Calculated properties

| Crystal | Symmetry | System | Functional | Remark | Electron affinity [eV] |
|---|---|---|---|---|---|
| hexagonal AgBaP | P63/mmc, No. 194 | (11-20) face, 4.4 Å film | r²SCAN | - | 2.18 |
| cubic Fr2H6Pd | Fm-3m, No. 225 | (110) face, 9.6 Å film | GGA-PBEsol | - | 1.72 |
| AsP5 | Cm | sheet, 2 layers | r²SCAN+D3(BJ) | doubtful | 4.33 |
| orthorhombic ordered In0.5Ga0.5Sb | Pmc21, No. 26 | (010) face, 7.7 Å film | GGA-PBEsol | - | 4.08 |
| Ge2Bi2Se5 | P-3m1 | sheet, 1 layer | MS0 | - | 4.71 |
| Rb4KI5 | I4/mmm | (100) surface, 10.2 Å film | GGA-PBEsol | - | 1.84 |
| orthorhombic Ge2Sn | Imma, No. 74 | (001) face, 12.0 Å film, hydrogen-capped | GGA-PBEsol | - | 4.03 |
| orthorhombic CuLaS2 | Pnma, No. 62 | (100) face, 7.2 Å film | GGA-PBEsol | - | 3.18 |
| RbTlAu2I4 | I222 | (001) surface, 13.0 Å film | HSE | - | 2.82 |
| monoclinic FO3SeY | P21/m, No. 11 | (010) face, 7.0 Å film | rev-vdW-DF2 | - | 2.48 |
| CDW phase of 1T-Se2Ti | - | nanosheet, 1 layer | rev-vdW-DF2 | - | 5.54 |
| hexagonal ordered CaCuP0.5As0.5 | P-6m2, No. 187 | (11-20) face, 8.1 Å film | HSE | - | 2.68 |
| ZnMoO4 | P2/c | (110) surface, 10.8 Å film | revTPSS | - | 5.39 |
| tetragonal BaLi2SiTe4 | I-42m, No. 121 | (100) face, 11.2 Å film | r²SCAN | - | 4.11 |
| rhombohedral Br3InSn | R3c, No. 161 | (11-20) face, 4.0 Å film | GGA-PBEsol | - | 2.88 |
| HgZnSe2 | Pna21 | (100) surface, 14.3 Å film | GGA-PBEsol | - | 4.77 |
| triclinic Cd2CuO8P2 | P-1, No. 2 | (001) face, 6.5 Å film | r²SCAN+D3(BJ)-ATM | - | 5.05 |
| rhombohedral CuInO3 | R3m, No. 160 | (11-20) face, 6.8 Å film | r²SCAN+D4 | - | 5.59 |
| AlBiO3 | - | (100)-oriented film, about 8 Å thick (on the ordered crystal's own axes) | r²SCAN | - | 2.95 |
| elpasolite CrF6K2Na | - | (110) face, 8.8 Å film | HISS | - | 1.76 |
| trigonal BiCdCl6K | P312, No. 149 | (11-20) face, 3.5 Å film | HSE12s | - | 4.02 |
| monoclinic CGe3Si | Cm, No. 8 | (010) face, 7.3 Å film | HSE | - | 4.31 |
| Cu2SnS3 | - | (010) film, about 11 Å thick (on the ordered crystal's own axes), with Te for the outermost S | HSE | doubtful | 3.97 |
| monoclinic Bi2F8Ni | C2/m, No. 12 | nanosheet, 1 layer | HISS | not the ground state | 3.70 |
| orthorhombic Ag2F5Zn | Cmcm, No. 63 | (110) face, 8.0 Å film | HSE | - | 7.31 |
| cubic F6KRb2Rh | Fm-3m, No. 225 | (110) face, 6.3 Å film | HSE | - | 1.36 |
| monoclinic PtSSe3Zr | Pm, No. 6 | nanosheet, 1 layer | HSE06+D3 | doubtful | 4.56 |
| rhombohedral AgCF3O3S | R-3, No. 148 | nanosheet, 2 layers | HSE06+D3(BJ) | - | 3.36 |
| tetragonal CdRb2SnTe4 | I-42m, No. 121 | (100) face, 13.1 Å film | HSE | - | 3.86 |
| Mg2Cd2S3Se | Cm | (010) surface, 4.1 Å film | DFT-LDA | - | 3.73 |
| monoclinic Br2H2O2PbSr | Cm, No. 8 | (010) face, 10.1 Å film | HSE | - | 1.92 |
| monoclinic Br6Na3V | C2, No. 5 | (100) face, 13.4 Å film | HSE | doubtful: this k-mesh is coarse for a metal | 4.97 |